DFT results

* H diffusion along the coincidence interface of Ir(111) with Ta-terminated WC-type TaN(0001), 16:13 coincidence cell, rotation angle 13.9°, TaN strained by 2.7% and 2.7%: r²SCAN (remark: this method missed its lab check; an idealized interface) activation energy for migration of interstitial H along [-101] 1.25 eV, activation energy for migration of interstitial H along [1-21] 1.25 eV
* the product complex of the gas-phase ligand exchange TaF5 + In(CH3)3 → Ta(CH3)F4 + In(CH3)2F, singlet: r2SCAN-D4//ωB97X-D3(BJ) (remark: not checked against measurements) ΔH(298 K) relative to separated reactants -109.8 kJ/mol
* hydrogen interstitial near the heterointerface of an amorphous La2O3 film on amorphous SiO2, 1.6 Å deep in the a-La2O3 layer measured from interface 2, with bonds to 1 La and 1 O when charged +1, and to 3 La when charged -1: HSE06 (remark: one site in one model; the H stays a proton, with its electrons on the stack's own atoms) net magnetic moment (spin only) in charge state 0 1 μB, minimum bond length at the H atom (H–O bond), charge state 0 0.971 Å, intrinsic atomic orbital charge, H atom, q = 0 0.36 e, largest Hirshfeld-projected spin on any one atom, an La atom, charge state 0 0.32 μB
* bare amorphous Al2O3, Cl atom (bonded to Zr; 3.9 Å above the adsorbate-free surface's top heavy atom) of intact adsorbed ZrCl4, coverage 0.90 per nm²: PBEsol ΔSCF on r2SCAN+rVV10 geometries (remark: not checked against measurements; one small patch, and a learned potential made the glass; at best metastable, as a reacted form is lower) Cl 2p3/2 XPS chemical shift referenced to the Cl atom bonded to Zr in the free ZrCl4 molecule -1.86 eV
* a-SiO2 with 4.1 surface OH sites per nm², band of the C-H stretch of CH bonded to two C and Hf (5 modes per cell) at the reacting site before the step O-H* + (O)2Hf(C5H5)(NMe2)* → (O)3Hf(C5H5)* + HNMe2 (earlier: HfCp(NMe2)3 binds at O-H and loses NMe2 as HNMe2, then the grafted group loses NMe2 as HNMe2 to another O-H), slab model with a cell area of 1.5 nm²: GGA-PBEsol (remark: not checked against measurements; one small patch, and a learned potential made the glass) IR intensity per cell from the dynamic dipole normal to the surface 0.4 km/mol
* ZrO2:Sc (Pca2₁, 12.5% cation-site substitution, 3.12% of O sites vacant for charge balance), +2% biaxially strained (001) film, disorder represented by a single Zr28Sc4O62 SQS, concerted polarization flip, polar and spacer layers exchanging roles: r2SCAN+rVV10 (remark: this method missed its lab check; the polar phase is strongly distorted; real films switch at far lower fields) homogeneous-switching coercive field from the path's steepest slope, forward 3.5 MV/cm, homogeneous-switching coercive field from the path's steepest slope, backward 2.1 MV/cm
* reaction 1/2 Co2(CO)8(g) + 2 O2(g) → Co(s) + 4 CO2(g): rev-vdW-DF2 (remark: this method missed its lab check, putting depositions too far uphill) reaction energy (electronic) -9.55 eV, ΔrG at 200 °C, pi = 1 bar for every gas -10.16 eV, ΔrG at 300 °C, pi = 1 bar for every gas -10.30 eV, ΔrG at 400 °C, pi = 1 bar for every gas -10.44 eV
* nitrogen vacancy with an added chlorine atom near the interface of SiO2 deposited on GaN(1-100), z = 0.5 Å into GaN, with z = 0 at interface 1: r²SCAN (remark: one site in one model; includes a wider rearrangement of the stack; its depth differs with its charge; not checked against measurements) dissociation energy for release of a free Cl atom, defect charge q = +1 in both initial and final states 1.66 eV